* ordered Al0.5Ga0.5GeSe (P2/m): HSE06+D3(BJ) (remark: doubtful: it includes the strain energy of another functional's geometry) energy of mixing ΔE_mix (reference states: GaGeSe and AlGeSe, both in space group R-3m) -3.057 meV/atom